DFT results

tetragonal Co15Al4 in P4/mmm (-3% biaxial strain parallel to (001)) was studied in GGA-PBEsol, where its volume equals 11 A^3/atom. zinc-blende GaSb in F-43m was studied in PBE+D3, where its volume equals 30 A^3/atom. Within PBE+D3(BJ), TaWSSe3 in P3m1 (+0.75% biaxial strain in the (0001) plane) is found to have a volume of 20 A^3/atom. Within PBE+D3(BJ), trigonal HfZrVTe6 in P3m1 is found to have a volume of 27 A^3/atom. Within SevenNet-l3i5 (machine-learned potential), trigonal GeZnO2 in P3m1 (remark: doubtful: it relaxed to a cell whose proportions differ from the given one's by over 8%) is found to have a volume of 15 A^3/atom. Within GGA-PBE, orthorhombic HfTiFe2H2 in Amm2 is found to have a volume of 10 A^3/atom. Within GGA-PBE, Hf6Co7Zn16 in Fm-3m is found to have a volume of 15 A^3/atom. Within MACE-MPA-0 (machine-learned potential), trigonal ScBP2 in P-3m1 (under 5 GPa) is found to have a volume of 15 A^3/atom.